Simulation summary

## cubic sodium selenoantimonate, -1.2% biaxial strain parallel to (001)
DFT (PBE) results
E_strain: 0.981 meV atom⁻¹
avg. in-plane stress (+ = tension): -0.404 GPa